Within r2SCAN, for its lowest face, La6WO12 in R-3 is found to have a surface formation energy per unit area of 0.70 J/m2 and a surface IP of 5.53 eV.

Within r2SCAN+rVV10, for its lowest face, GaSnY2 in P21/m, #11 is found to have a surface formation energy per unit area of 1.03 J/m2 and a WF of 2.81 eV.

Within r2SCAN+U, for its lowest face, Ni5O6 in C2/m, #12 is found to have a surface formation energy per unit area of 0.91 J/m2 and a surface IP of 5.58 eV.

HfScSn in P4/nmm, #129 was studied in r2SCAN, for its lowest face, where its surface formation energy per unit area equals 0.79 J/m2 and its WF equals 3.55 eV.